DFT results

1. clean TiN(100) vs. amorphous Si3N4 (4.3 NH2/nm², 4.3 NH/nm²), initial uptake of RuO4 after the inhibitor N,N-dimethylaniline (100 Pa; a full layer wherever it stays), under 10 Pa of precursor: transition-state theory on rev-vdW-DF2//r2SCAN+rVV10 (no better than guessing on published processes) (remark: this method missed its lab check on sticking probabilities; first steps on ideal surfaces, not a film's selectivity; one patch of a glass that a learned potential made; the slab has a lower form; this approach missed its lab check on selectivity) log10 of the uptake rate on TiN(100) over that on Si3N4 (150 °C) 9.5, log10 of the uptake rate on TiN(100) over that on Si3N4 (250 °C) 9.0
2. Mo(110) with half a monolayer of O adsorbed at three-fold hollows in a (2×1) pattern, In atom (in CH3In; bonded to C, and to 3 Mo of the surface) of reacted InMe3 (split into CH3In (on Mo) and 2 × CH3 (on Mo)), surface concentration Γ = 0.89 nm⁻²: PBEsol ΔSCF on r2SCAN+rVV10 geometries (remark: not checked against measurements; other products may be lower) core-level In 3d5/2 binding-energy shift (relative to In bonded to 3 C in gaseous InMe3, after adding the adsorbate-free surface's work function) -0.84 eV